Simulation summary

Q: What does HSE06 give for CaPdF₆ [Fm3̄m, no. 225]?
A: The unit-cell parameter a is 8.299 Å, the crystallographic density Dx is 3.027 g/cm3 and the average nearest-neighbour interatomic distance is 1.941 Å.
Experimentally, CaPdF6 (LiSbF6 type, R-3) has a density of 3.81 g/cm³ (X-ray).

Q: What does HISS give for ZrSe [P4/nmm]?
A: The theoretical band gap Eg is 0.00 eV.

Task: estimate the r²SCAN+SOC result for TiGe [Cmcm, no. 63] (remark: doubtful).
Answer: avg. Fermi velocity vF 2.773 10⁵ m/s

Q: What does optB86b-vdW give for Al₅AgS₈ [F4̄3m, no. 216] (remark: doubtful: it includes the strain energy of another functional's geometry)?
A: The ΔEf is -1.14 eV/atom.

Task: estimate the PBEsol+DMFT result for FePtPdNi₅ [P4/mmm, no. 123].
Answer: largest lasting magnetic moment of any d shell in the paramagnetic regime 2.700 Bohr magnetons and max. d-shell μ_inst 2.885 Bohr magnetons

Q: What does MVS give for GaAl₂P₂N [Imm2, no. 44]?
A: The harmonic average of the effective mass of holes over crystal directions is 0.386 m_e.

Q: What does r²SCAN give for BaSiF6 [R-3m] (+2% uniaxial strain along [0001])?
A: The elastic strain energy is 1.843 meV/atom and the σ (uniaxial, tension positive) is 2.177 GPa.

Q: What does WC give for TiAu₂Zn [I4/mmm, no. 139] (constrained to the TiPd₂Zn lattice)?
A: The theoretical band gap Eg is 0.00 eV.

Q: What does SOGGA give for Ba2SrAs2 [P-3m1]?
A: The Hill shear modulus is 14.39 GPa, the Hill Young's modulus EH is 37.94 GPa, the elastic constant C11 is 56.90 GPa, the elastic constant C12 is 31.13 GPa and the elastic constant C13 is 21.99 GPa.

Task: estimate the PBEsol result for Fe₅CoAl₃Si₃ [Imm2, no. 44].
Answer: ΔEf -0.59 eV/atom

Task: estimate the PBEsol+DMFT result for Ni4HgSb [C2/m].
Answer: largest lasting magnetic moment of any d shell in the paramagnetic regime 0.125 Bohr magnetons, max. d-shell μ_inst 0.954 Bohr magnetons and quasiparticle mass enhancement 1.556

Q: What does BEEF-vdW give for NbAgCo₃Ni [R3m, no. 160] (remark: doubtful)?
A: The average volume per atom is 13.0 Å³/atom.